Formula; Space group; System; Functional; Result
yttrium niobate; P2/c, #13; neutral antisite Nb on the Y sublattice (Nb(Y)), 24-atom cell; r2SCAN+rVV10; "total magnetic moment per cell 2 μ_B; maximum spin magnetic moment on a single atom 0.623 μ_B"
Sc2SbBi; Pbcm; Se substituting for Bi, 1 in 8; r²SCAN; N(E) within ~0.4 eV of EF 0.293 states/eV per atom